First-principles data

BeZnI4 [C2], S substituting for I, 1 in 24 by r2SCAN+D4 → total spin moment m_s of the cell 1 Bohr magnetons, maximum local spin moment 0.438 Bohr magnetons
BaMnP [P4/nmm] by PBEsol+DMFT → long-time d-shell moment in the paramagnet (maximum over sites) 1.622 Bohr magnetons, instantaneous d-shell moment (maximum over sites) 2.437 Bohr magnetons
Hf3ZrS3Se5 [P1], I_Se (site 1 of 5), sublattice concentration 1/10 by DFT (PBEsol) → computed largest eigenvalue gap in the neighborhood of the Fermi level 0.360 eV, computed energy gap between occupied and unoccupied states 0.000 eV
MgSn4ZnO6 [Cm], 2D sheet, layer count 1 by r2SCAN+D3(BJ) → formation energy per atom -1.45 eV atom⁻¹
HfZrMoO6 [Cm] by MACE-MPA-0+D3(BJ) (machine-learned potential) → Debye temperature Θ_D from the average sound velocity 509.4 K
HfTa2C2 [Immm], V_Ta⁰, 35 atoms per supercell, pure elements as reference by r2SCAN meta-GGA → formation energy 4.61 eV
Hf2TiS2Se4 [P-3m1], V_S⁰, calculated in a cell of 36 atoms by HSE06+D3(BJ) (remark: doubtful: the average over energy may be far from the value at the Fermi level itself, and can even change the other way) → density of states within about 0.4 eV of the Fermi energy 0.117 states/eV per atom
AlB2P2As [C2], Sb_P (next to 2 Al and 2 B), sublattice concentration 1/12 by r2SCAN+rVV10 → computed largest eigenvalue gap in the neighborhood of the Fermi level 0.793 eV, computed energy gap between occupied and unoccupied states 0.793 eV
Ba4O3 [P-43m], Cs_Ba, sublattice concentration 1/16 by r2SCAN meta-GGA (remark: doubtful: the moment doesn't fit the electron count, so bands are partly filled on this k-mesh) → total spin moment m_s of the cell 0.852 Bohr magnetons, maximum local spin moment 0.026 Bohr magnetons
ordered Cd0.5Zn0.5Te [R3m], In_Zn, sublattice concentration 1/7 by HSE06 hybrid DFT (remark: doubtful: it includes the strain energy of another functional's geometry) → energy of substitution 1.12 eV
Ta5Mn4Fe [P4/mmm] by DFT (PBEsol) → computed energy band gap 0.00 eV
ordered Hf0.5Ti0.5Ni(010) surface [P21/m], d_slab = 7.9 Å by r2SCAN meta-GGA → average nearest-neighbor distance ⟨d_NN⟩ 2.435 Å, film thickness (nucleus to nucleus) 5.898 Å, minimum nearest-neighbour distance 2.372 Å
Ba5Sn2Bi [I4/mcm], V_Sn⁰, 32 atoms per supercell, pure elements as reference by PET-MAD-S 1.6 (machine-learned potential) → formation energy 2.40 eV
ordered Ga0.2Al0.8Sb [I-4], Ga_Al⁰, 30 atoms per supercell, pure elements as reference by vdW-DF-cx (remark: doubtful: it includes the strain energy of another functional's geometry) → formation energy 0.07 eV
MnNi3Ga2 [P-3m1], (10-10) surface, 14.0 Å film by HSE06 hybrid DFT (remark: doubtful) → work function φ 4.68 eV
Sn2GeSe3(11-20) surface [P3m1], d_slab = 6.2 Å by PET-OMAD-S (machine-learned potential) → surface energy 0.50 J/m²
Ta6Nb(11-20) surface [R-3], d_slab = 12.3 Å by r2SCAN meta-GGA → density of states within about 0.2 eV of the Fermi energy 1.335 states/eV per atom
Cd7Se5Te2 [I-4m2], V_Se⁰ (site 3 of 3), calculated in a cell of 28 atoms by PBEsol0 → computed largest eigenvalue gap in the neighborhood of the Fermi level 1.724 eV, computed energy gap between occupied and unoccupied states 1.724 eV
MgPd2(001) surface [Pnma], d_slab = 16.2 Å by HSE06 hybrid DFT (remark: doubtful: it includes the strain energy of another functional's geometry) → surface energy 1.44 J/m²
Cd2HgZn3Se6 [P3m1] by PET-OMat-S (machine-learned potential) → VRH shear modulus G 18.82 GPa, VRH-averaged elastic modulus E 49.92 GPa, elastic modulus C11 71.05 GPa, elastic modulus C12 36.08 GPa, elastic modulus C13 31.46 GPa, elastic modulus C33 91.71 GPa
Ba6Ru2N6O [R-3] by DFT (PBEsol) → net magnetic moment μ 0.13 μ_B/atom
Sr2NiO3Cl, (100) thin film, about 8 Å thick, with manganese in place of the outermost nickel by HSE12 → E_vac − E_VBM 5.14 eV
BaPt2P3 [P21/c], Pd substituting for Pt (site 1 of 3), 1 in 8 by DFT (PBEsol) → energy of substitution 0.48 eV
V3CrPt4 [I4/mmm] by DFT (PBEsol) (remark: doubtful) → mean atomic volume 13.7 A^3/atom